First-principles data

Crystal; Space group; Functional; Energy of formation [eV per atom]
Cs2GeI4; I4/mmm, tetragonal; r2SCAN+rVV10; -1.17
PuMnRbO6; P312, trigonal; DFT-r2SCAN; -2.17